[LAK on r2SCAN geometries] low-density amorphous structure of InGaZnO4 at 4.75 grams per cubic centimetre, O atom (bonded to 2 In and 1 Ga; 2.42 Å from the defect) at interstitial H (charge +1; as a hydroxyl; nearest metals Zn at 2.6 Å, In at 2.6 Å, In at 2.7 Å, Ga at 3.3 Å and Ga at 3.6 Å) (remark: such values missed their lab check; a learned potential made the glass; includes a lasting rearrangement of the glass): quadrupole coupling C_Q of ¹⁷O = 3.65 MHz